Computed values

Crystal  Case  Functional  Result  lab value
D03 WTa3  -  PBE  average volume per atom 17.6 Å^3/atom  -
Nb  (111) surface plane, d_slab = 6.7 Å  rev-vdW-DF2  electron work function 3.86 eV  work function 4.36 eV (bcc, single crystal, (111) face)